Calculated properties

the CaCd2C3N6(010) surface (C2/m) (5.3 Å film) was studied in PBE0@PBE, where its theoretical Eg^dir equals 4.447 eV.
Within DFT-HSE06, In4GaP5 (R3m) is found to have a theoretical Eg^dir of 1.143 eV. Measurements on Ga0.2In0.8P (alloy, F-43m) find a band gap of 1.54 eV (single crystal, 300 K, direct, absorption).